{"compound": "thallium(III) fluoride", "space_group": "Fd-3m", "method": "DFT-r2SCAN", "formation energy [eV atom⁻¹]": -1.9, "observed": "TlF3 (orthorhombic, Pnma): formation enthalpy = -573 kJ/mol, or -1.48 eV/atom"}
{"compound": "Sr4CuO5", "space_group": "P2_1/m", "method": "DFT-r2SCAN", "atomic volume [Å^3/atom]": 16}
{"compound": "ordered Cs0.8Rb0.2Cl", "space_group": "I4/m", "method": "DFT-PBE", "mass per unit volume [g/cm^3]": 3.07, "energy relative to competing phases [meV atom⁻¹]": 3, "cohesive energy Ec [eV atom⁻¹]": 3.08}
{"compound": "alpha-sodium molybdate", "method": "an optimally tuned hybrid (PBE-based)", "optimally tuned short-range exact-exchange fraction [%]": 24.3, "Wannier function spread (tuning orbital) [Å²]": 1.06}
{"compound": "Ba3MoB2O9", "space_group": "P1", "method": "DFT-r2SCAN", "computed VBM–CBM gap [eV]": 3.2}
{"compound": "BeAl2S4", "space_group": "Pc", "method": "DFT-r2SCAN", "formation energy [eV atom⁻¹]": -1.2}
{"compound": "tin selenide", "space_group": "R3m", "method": "r2SCAN+rVV10", "mass per unit volume [g/cm^3]": 6.07, "energy relative to competing phases [meV atom⁻¹]": 39, "cohesive energy Ec [eV atom⁻¹]": 3.52, "observed": "SnSe (Pnma): density = 6.18 g/cm³ (theoretical (fully dense) density), cohesive energy = 619 kJ/mol (heats of formation)"}
{"compound": "MnAg11O2", "space_group": "P2/m", "method": "DFT-r2SCAN", "atomic volume [Å^3/atom]": 16}